DFT results

| Formula | System | Functional | Remark | 0/-2 trap level above the valence band edge of amorphous InGaZnO4 [eV] |
|---|---|---|---|---|
| interstitial O near the interface of amorphous SiO2 on amorphous InGaZnO4 (model 2) | 4.0 Å into the amorphous InGaZnO4 from interface 2, bonded to 2 In + 1 Zn at charge +2, bonded to 2 In + 1 Zn at charge -2 | TASK | one site in one model; the glass itself may hold the carrier; the defect moves or rebonds away from this site; not converged with the cell's size; the same calculation in HSE06 missed its lab check | 0.79 |